Co3MnSe4 (I-42m); r2SCAN+rVV10; average volume per atom: 21.7 A^3/atom
Zn4SnO5 (Pca21); r2SCAN+rVV10; average volume per atom: 13.2 A^3/atom
Li3BiO4 (P42/mnm); r2SCAN meta-GGA; average volume per atom: 10.1 A^3/atom
ErFe3N4 (P21); r2SCAN meta-GGA; average volume per atom: 12.2 A^3/atom
CaCO3·5H2O (Cc); r2SCAN+rVV10; average volume per atom: 8.9 A^3/atom
YMgCo2 (Pmma); r2SCAN meta-GGA; average volume per atom: 18.3 A^3/atom
Cu4O (Pmmm); r2SCAN meta-GGA; average volume per atom: 11.2 A^3/atom
Er(OH)Se (Pnma); r2SCAN+rVV10; average volume per atom: 14.4 A^3/atom
GaSb (R-3m); r2SCAN+rVV10; average volume per atom: 28.7 A^3/atom
BaZrSnO5 (R3m); r2SCAN meta-GGA; average volume per atom: 14.0 A^3/atom
TaRe2C2 (P-3m1); r2SCAN meta-GGA; average volume per atom: 11.4 A^3/atom
Li4BaTe3 (P4/mmm); r2SCAN+rVV10; average volume per atom: 26.1 A^3/atom
GeTcO4 (I41md); r2SCAN meta-GGA; average volume per atom: 10.3 A^3/atom
Cs5CuGe2S8 (Immm); r2SCAN meta-GGA; average volume per atom: 36.4 A^3/atom
Sr2CuNiCoFeN4 (P1); r2SCAN meta-GGA; average volume per atom: 13.9 A^3/atom
RbBeSb (Pnma); r2SCAN meta-GGA; average volume per atom: 31.7 A^3/atom